Calculated properties

| crystal | symmetry | system | functional | result |
|---|---|---|---|---|
| Ba3Sr4O7 | Immm | - | r2SCAN | lattice constant a 3.763 angstrom; b-axis length 5.337 angstrom; unit-cell edge length c 26.47 angstrom; crystallographic density D_x 5.465 g/cm³; mean nearest-neighbour (NN) spacing 2.609 angstrom; shortest Sr–neighbor distance in the first coordination shell 2.515 angstrom |
| K₄NiP₂S₈ | No. 2 | - | HSE06 | lattice constant a 6.521 angstrom; b-axis length 6.947 angstrom; unit-cell edge length c 9.156 angstrom; crystallographic density D_x 2.176 g/cm³; mean nearest-neighbour (NN) spacing 2.354 angstrom |
| Cu₂HgGeS₂Te₂ | No. 42 | biaxially strained by +1.6% in the (010) plane | r2SCAN | lattice constant a 8.417 angstrom; b-axis length 8.249 angstrom; unit-cell edge length c 11.38 angstrom; crystallographic density D_x 6.048 g/cm³; mean nearest-neighbour (NN) spacing 2.441 angstrom; shortest Cu–neighbor distance in the first coordination shell 2.331 angstrom |
| Pd3Sn | R-3m | - | r2SCAN | lattice constant a 5.656 angstrom; unit-cell edge length c 6.939 angstrom; crystallographic density D_x 11.35 g/cm³; mean nearest-neighbour (NN) spacing 2.828 angstrom; mean Sn–neighbor distance (12 nearest neighbors) 2.829 angstrom |